Formula	Space group	Case	Functional	Remark	Result
the reaction Ni(CO)4* → Ni(CO)3* + CO* on Al/Ni-terminated NiAl(110) precovered with 4.3 C2H5 per nm²	-	0.94 nm² cell	RPBE//rev-vdW-DF2	the layer rearranges into a higher form than its reference, and a lower one may exist; the reactant is unbound in this method, so this means little	activation energy from the adsorbed reactant 2.32 eV
surface reaction MoO2I2_ads → MoO2I_ads + I_ads on single-crystal Mo(321)	-	-	rev-vdW-DF2	this method puts whole depositions too far uphill	reaction energy for separately adsorbed reactants and products -0.19 eV
aluminum nitride	-	carbon in an interstitial position, net spin 1 μB at charge -1 and 0 μB at charge -2, in a metastable form at charge -1	hybrid DFT (HSE06)	such values missed their lab check	E_rel (q = -1, from the q = -2 geometry) 0.94 eV; Huang–Rhys factor S for relaxation in charge state -1 from the geometry of charge state -2 13; ħω_eff, charge state q = -1, along the -1/-2 configuration coordinate 66 meV; E_rel (q = -2, from the q = -1 geometry) 0.95 eV; Huang–Rhys factor S for relaxation in charge state -2 from the geometry of charge state -1 13; ħω_eff, charge state q = -2, along the -1/-2 configuration coordinate 65 meV
TiN(111) with a full monolayer of O at the next-layer N lattice sites and 1/3 ML H bonded to O	-	reaction O-H* + Hf(NMe2)4 → O-Hf(NMe2)3* + HNMe2 (with further changes of bonds; Hf(NMe2)4 = tetrakis(dimethylamido)hafnium), 0.93 nm² cell, gas at 10 Pa	transition-state theory on rev-vdW-DF2//r2SCAN+rVV10	this method missed its lab check on sticking probabilities; a lower, reacted state exists; an upper limit; no saddle was found	log10 of the reaction probability per impingement at T = 250 °C 0.0
otherwise bare Si(001)-2×1	-	band of the Si-Cl stretch of Cl bonded to Si (mixed with the motion of the slab's own bonds; one mode per cell) at the reacting site before the step Cl* + H* → HCl(g) (at neighbouring atoms of two dimers in one row (Si-Cl and Ge-H)), 2.4 nm² cell	DFT (PBEsol)	-	mean internuclear distance r of the bonds taking part in the stretch 2.093 Å
first transition state in the aqueous cleavage of the Si-Ge bond of SiH2(GeH3)-GeH3 (a cluster model of SiGe) by HF2⁻ with NH4⁺	-	3 further explicit waters, etchant at 1 mol/L, its parts already together, associative path; at this point: Si-F forms and 2 H transfers	ωB97M-V/SMD//B3LYP-D4	-	Si-Ge Wiberg bond order (bond to the leaving group) 0.98; q_IAO(central Si) 0.48 e; IAO-derived partial atomic charge on the Ge being displaced 0.20 e; Si-F WBO (bond being formed) 0.18
brookite-phase TiO2 with 1 of the Ti sites in 8 formula units occupied by Si	-	stress-free	r2SCAN+rVV10	this method missed its lab check; these methods wrongly put other TiO2 phases below rutile; the brookite cell's phonons weren't tested	energy with the rutile phase taken as zero -18.9 meV per formula unit
rupture of the silicon-silicon dimer bond of SiF-Si by the aqueous OH⁻ anion in a model silicon cluster (a nine-atom cage taken from Si(100) and passivated with hydrogen)	-	3 further explicit waters, etchant at 1 mol/L, associative path	r2SCAN-D4/SMD//B3LYP-D4	this method missed its lab check	maximum Gibbs energy rise from the reactants or any minimum to a later transition state at 25 °C 32.8 kJ/mol; log10(k_Eyring/s⁻¹) per bond at 25 °C with 1 mol/L etchant 7.0
wurtzite beryllia	P63mc, hexagonal	phosphorus in an interstitial position	DD-RSH-CAM	a lower state may be missing; the host's gap may be too wide; this method missed its lab check	(+1/0) thermodynamic transition level above the valence band edge 5.64 eV; donor ionization energy (+1/0) 6.04 eV; acceptor ionization energy (0/-1) 7.02 eV; (0/-1) thermodynamic transition level below the conduction band edge 4.65 eV
gas-phase abstraction Al(CH3CH(CH3)O)(CH3)2 + OH → Al(CH3CH(CH3)O)(CH2)(CH3) + H2O	-	-	transition-state theory with Eckart tunneling on PBE0-D3(BJ)//ωB97X-D3(BJ)	in ωB97M-V at 300 °C it's limited by collisions, so only an upper bound; overstated, as the saddle lies below the reactants; the pair may be trapped as a complex	log10 of the bimolecular rate constant in cm³/(molecule·s) at 100 °C (high-pressure limit) -9.2; log10 of the bimolecular rate constant in cm³/(molecule·s) at 200 °C (high-pressure limit) -9.2; log10 of the bimolecular rate constant in cm³/(molecule·s) at 300 °C (high-pressure limit) -9.1; log10 of the bimolecular rate constant in cm³/(molecule·s) at 400 °C (high-pressure limit) -9.1
Hf(NEtMe)4 adsorbed on bare α-quartz SiO2(0001), closed by siloxane bridges	-	coverage 0.70 per nm², intact	r2SCAN+rVV10	-	surface deformation energy 0.00 eV; adsorbate contribution to the deformation energy 0.05 eV; interaction energy between the deformed adsorbate and the deformed surface -0.75 eV; non-local van der Waals contribution to the adsorption energy -0.60 eV
the reaction CH3NH2* → CH3* + NH2* on Rh(111)	-	-	harmonic transition-state theory on RPBE//rev-vdW-DF2	-	log10 k_f(200 °C) in s⁻¹ -9.1; log10 k_f(300 °C) in s⁻¹ -5.2; log10 k_f(400 °C) in s⁻¹ -2.5; lg(k_rev/s⁻¹) at 300 °C, site-normalised, unit coverages -2.1; log10 of the reactive uptake coefficient per gas-surface collision at T = 300 °C -17.3
amorphous mixed oxide of indium, gallium and zinc in the atomic proportions 5:1:6	-	O atom (neighbours Zn at 1.96 Å (which has 4 O), Ga at 1.99 Å (3 O), Zn at 2.00 Å (4 O), Zn at 2.09 Å (4 O); 3.05 Å from the defect) at an O vacancy (charge 0; the missing O was bonded to 1 In, 1 Ga and 1 Zn; nearest metals Ga at 1.5 Å, Zn at 1.7 Å, In at 2.4 Å, Zn at 3.2 Å and In at 3.7 Å)	r2SCAN ΔSCF	not checked against measurements; a learned potential made the glass	core-electron binding energy shift ΔCEBE of O 1s from the O mean in the defect-free film 0.25 eV
TS3 (Si–N bond cleavage, Si nitride model cluster Si(NH2)(OH)2-N(SiH3)2, aqueous HF2⁻ etchant)	-	3 further explicit waters, etchant at 1 mol/L, associative path; at this point: H transfer	ωB97M-V/SMD//B3LYP-D4	-	Si-N Wiberg bond order (bond to the leaving group) 0.42; q_IAO(central Si) 1.85 e; IAO-derived partial atomic charge on the N being displaced -1.19 e
Si44N62H26 model of a-SiN:H with 20% hydrogen content	-	reaction Si-N + NH3 → Si-NH2 + H-N of one molecule with one Si-N bond, at one 1.78 Å bond picked for a low transition state, with the attacked Si bonded to 1 H and 3 N, and the leaving N to 3 Si at angles of 107° and 120° to the bond	r2SCAN on r2SCAN+rVV10 geometries	barely checked against measurements; the glass is a bond-switching model; probably about 0.2 eV too low, to judge by coupled cluster on molecules	barrier height ΔE‡ relative to the infinitely separated molecule and glass 0.71 eV; energy barrier relative to the most stable pre-reaction complex at the bond 0.12 eV
gallium(III) nitride	-	magnesium in an interstitial position, in the lowest form on its migration path	DFT (PBEsol)	a rival form or path lies close; not checked against measurements	lowest principal elastic dipole moment at charge +2 and E_F = E_v (positive sign: defect expands the lattice) 7.4 eV; second-largest principal value of the elastic dipole tensor P_ij at q = +2 with the Fermi level at the valence band edge (positive sign for expansion) 17.2 eV; most positive principal value of the elastic dipole tensor for charge state +2, Fermi level pinned at the VBM (positive for an expansive defect) 17.2 eV
polar orthorhombic (Pca21) ZrO2 with C on 3.12% of the cation sites	-	stress-free, one quasi-random Zr31CO64 cell, uniform polarization reversal with the polar and spacer layers swapping roles	r2SCAN+rVV10	this method missed its lab check; real films switch at far lower fields	E_c (intrinsic, max. path slope, forward) 10.1 MV/cm; E_c,int from the path's maximum slope, backward direction 4.9 MV/cm
gaseous MoCl(OMe)⁺	-	quartet, cation of: chloro(methoxo)molybdenum	ωB97X-D3(BJ)	-	net atomic charge of molybdenum in the Hirshfeld scheme 0.94 e; net atomic charge of chlorine in the Hirshfeld scheme -0.05 e; Hirshfeld charge on the methoxy ligand 0.11 e; Hirshfeld atomic spin population of molybdenum 2.92; Hirshfeld atomic spin population of chlorine 0.07; methoxido ligand spin population from Hirshfeld analysis 0.01
low-density a-InGaZnO4 (ρ = 5.53 g/cm³)	-	O atom (bonded to 2 In and 2 Ga; 2.83 Å from the defect) at an O vacancy holding one H (charge -1; as H on metal; the missing O was bonded to 2 In and 1 Zn; nearest metals In at 2.0 Å, In at 2.1 Å, Zn at 2.7 Å, Zn at 3.5 Å and In at 3.6 Å)	LAK on r2SCAN geometries	such values missed their lab check; a learned potential made the glass; it may ionize in a larger cell; metals trap two of the electrons, and in HSE06 such forms are almost never as stable as charge +1; the sign means little, as η is near 1	¹⁷O C_Q 2.34 MHz
gas-phase ion-pair formation e⁻ + NEt2 → NEt⁺ (rearranged) + C2H5⁻ + e⁻	-	parent molecule: diethylaminyl radical	CCSD(T)//ωB97X-D3(BJ)	not checked against measurements	minimum energy thermochemically required for the reaction at 0 K 10.30 eV
germanium-doped InAs (F-43m) with a dopant concentration of 6.6×10²⁰ atoms/cm³ (3.7% of the arsenic replaced)	-	periodic array of neutral dopants, at the undoped r2SCAN+rVV10 lattice, no spin-orbit coupling	TASK on r2SCAN geometries	not checked against measurements	E_V − E_F 0.204 eV; CBM position above E_F 0.804 eV
LaIrAs	I41md	r2SCAN structure	HSE06 + Boltzmann transport with a constant mean free path	the same calculation in r2SCAN missed its lab check	n_H(295 K) from the magnitude of the mean Hall coefficient 2.27 ×10²² cm⁻³; μ_Hall/ℓ (T = 295 K, MFP ℓ in nm) 1.25 cm²/(V s)
two-atom system of uncharged Ba and Os in free space	-	lowest electronic state found	scalar-relativistic r2SCAN	-	HOMO energy at 0.4 Å -4.27 eV; HOMO energy at 0.45 Å -3.48 eV; HOMO energy at 0.5 Å -3.01 eV; HOMO energy at 0.6 Å -3.08 eV; HOMO energy at 0.7 Å -3.95 eV; HOMO energy at 0.8 Å -2.06 eV
the aqueous oxidation of the Si-Sn bond of Si(OH)3-SnH3 (a cluster model of SiGeSn) by H2O2	-	3 further explicit waters, etchant at 1 mol/L, multistep oxidation	PBE0-D3(BJ)/SMD//B3LYP-D4	this method missed its lab check; the vibrations don't confirm a saddle	ΔG‡(TS1) vs. separated reactants (Si–O formation, 25 °C) 58.5 kJ/mol